With r2SCAN, we obtain for KMg3CdP3 [Pmm2] (remark: doubtful) a harmonic average of the effective mass of holes over crystal directions of 0.641 m_0.
With r2SCAN+D3(BJ)-ATM, we obtain for LiLuTe2 [P-3m1] a harmonic average of the effective mass of holes over crystal directions of 0.310 m_0.
With r2SCAN, we obtain for PbCuF4 [C2/m] a harmonic average of the effective mass of holes over crystal directions of 1.666 m_0 and a largest local magnetic moment (spin contribution) of 0.747 Bohr magnetons.
With r2SCAN, we obtain for MgSn3O4 [C2/m] a harmonic average of the effective mass of holes over crystal directions of 0.786 m_0.
With LDA, we obtain for TiBrCl [Cm] (remark: doubtful) a harmonic average of the effective mass of holes over crystal directions of 0.912 m_0.
With AM05, we obtain for Na2HgSnSe4 [I-4] a harmonic average of the effective mass of holes over crystal directions of 0.516 m_0.
Calculations on Ag2N2C2SO [Pm] with r2SCAN+D3(BJ) yield a harmonic average of the effective mass of holes over crystal directions of 0.811 m_0, a GH of 5.04 GPa, a Young's modulus (Voigt–Reuss–Hill average) of 13.93 GPa and a Poisson's ratio νH in the Hill approximation of 0.383.
With r2SCAN+D4, we obtain for B4CO4 [I-4] a harmonic average of the effective mass of holes over crystal directions of 1.684 m_0.
Calculations on AgAs2 [P2_1/c] with HISS+SOC (remark: doubtful) yield a harmonic average of the effective mass of holes over crystal directions of 0.445 m_0.
With PBEsol, we obtain for BeCd4Se2S3 [C2] a harmonic average of the effective mass of holes over crystal directions of 0.282 m_0, a GH of 21.83 GPa, a Young's modulus (Voigt–Reuss–Hill average) of 58.67 GPa, a highest zone-center phonon frequency of the computed cell of 522.5 cm-1, a mixing enthalpy with respect to I-4 BeCd4Se5 and I-4 BeCd4S5 of 4.266 meV atom⁻¹ and a Poisson's ratio νH in the Hill approximation of 0.344.
Calculations on FrTlCl3 [Fm-3m] with r2SCAN+D4 yield a harmonic average of the effective mass of holes over crystal directions of 0.612 m_0.
Calculations on Li4YLu3Pt4Ge4 [P-43m] with PBEsol yield a harmonic average of the effective mass of holes over crystal directions of 0.229 m_0 and a mixing enthalpy with respect to F-43m LiLuPtGe and F-43m LiYPtGe of 0.174 meV atom⁻¹.
Calculations on BaSrCa6Se8 [Imm2] with r2SCAN yield a harmonic average of the effective mass of holes over crystal directions of 0.469 m_0 and a mixing enthalpy with respect to Imma BaCa3Se4 and Imma SrCa3Se4 of 4.159 meV atom⁻¹.
With AM05, we obtain for BaCaZnN2 [I4mm] (remark: doubtful) a harmonic average of the effective mass of holes over crystal directions of 0.867 m_0.
Calculations on a sheet of In2TeS [R3m] (2 layers) with rVV10 yield a harmonic average of the effective mass of holes over crystal directions of 0.251 m_0.
Calculations on FrNa2SbS4 [I-42m] with PBEsol yield a harmonic average of the effective mass of holes over crystal directions of 1.321 m_0, a GH of 8.74 GPa, a Young's modulus (Voigt–Reuss–Hill average) of 23.08 GPa, a C11 of 42.74 GPa and a C12 of 20.50 GPa.
Calculations on La2AgP2O [C2/m] with r2SCAN yield a harmonic average of the effective mass of holes over crystal directions of 0.612 m_0.
Calculations on Sr8TeSe3H8 [C2/m] with PBEsol (remark: doubtful: it relaxed to a cell whose proportions differ from the given one's by over 8%) yield a harmonic average of the effective mass of holes over crystal directions of 0.696 m_0 and a mixing enthalpy with respect to I4/mmm Sr2TeH2 and I4/mmm Sr2SeH2 of 6.235 meV atom⁻¹.
With mBJ, we obtain for Al3GaN3P [Pm] a harmonic average of the effective mass of holes over crystal directions of 0.462 m_0.
Calculations on Ca2MgAsSb [Cmc21] with PBEsol yield a harmonic average of the effective mass of holes over crystal directions of 0.464 m_0.
With WC, we obtain for Cs3RbPd2H8 [P-4] (remark: doubtful) a harmonic average of the effective mass of holes over crystal directions of 8.339 m_0.
Calculations on Sc2Zr2O7 [C2/m] with PBEsol (remark: doubtful) yield a harmonic average of the effective mass of holes over crystal directions of 2.465 m_0.
With r2SCAN, we obtain for Pb4Sn4S4Te3Se [Cm] (remark: doubtful) a harmonic average of the effective mass of holes over crystal directions of 0.145 m_0.
With r2SCAN, we obtain for Ti2Ru3BiAs [Cm] a harmonic average of the effective mass of holes over crystal directions of 0.522 m_0.